* Pt2SSe2Te (space group Cm), N substituting for S (site 1 of 2), 1 in 6: r2SCAN+D3(BJ) unit-cell parameter a 12.20 Å, unit-cell parameter b 3.744 Å, c 12.75 Å, mean dopant-site bond length (CN = 3) 2.207 Å, relative variation of the volume per atom -1.218 %
* RbH (space group Pm-3m), Ba substituting for Rb, 1 in 16: DFT-r2SCAN unit-cell parameter a 3.589 Å, mean dopant-site bond length (CN = 8) 2.914 Å, relative variation of the volume per atom 1.528 %
* Ba₃In₂Ge₂ (space group Immm, orthorhombic): DFT-r2SCAN unit-cell parameter a 4.519 Å, unit-cell parameter b 5.171 Å, c 20.77 Å, mass per unit volume 5.386 g/cm^3, mean distance to the closest neighbouring atom 3.110 Å, closest atom–atom distance 2.742 Å
* TiMnRuAl (space group F4̄3m, cubic), substitutional cobalt impurity at the manganese site, 1 of 8 replaced: DFT-r2SCAN (remark: doubtful) unit-cell parameter a 6.055 Å, mean dopant-site bond length (CN = 8) 2.571 Å, relative variation of the volume per atom -2.523 %
* ZrNi₂Si₂ (space group I4/mmm, tetragonal), substitutional arsenic impurity at the nickel site, 1 of 10 replaced: DFT-r2SCAN unit-cell parameter a 3.754 Å, c 9.797 Å, mean dopant-site bond length (CN = 4) 2.453 Å, relative variation of the volume per atom 1.811 %
* SrTaNO₂ (space group I4cm, tetragonal), substitutional carbon impurity at the nitrogen site, 1 of 8 replaced: DFT-r2SCAN unit-cell parameter a 5.593 Å, c 8.445 Å, average distance from the dopant atom to the nearest neighboring atom 1.916 Å, relative variation of the volume per atom 0.286 %
* Fe₃CoNi₁₂ (space group P4/mmm, tetragonal), substitutional copper impurity at the nickel site (site 1 of 5), doped with 4.17% copper: DFT-r2SCAN unit-cell parameter a 3.509 Å, c 14.06 Å, mean dopant-site bond length (CN = 12) 2.491 Å, relative variation of the volume per atom 0.276 %
* Rh₂CuSi (space group Fm3̄m, cubic), substitutional nickel impurity at the copper site, 1 of 8 replaced: DFT-r2SCAN unit-cell parameter a 5.839 Å, mean dopant-site bond length (CN = 8) 2.507 Å, relative variation of the volume per atom -0.042 %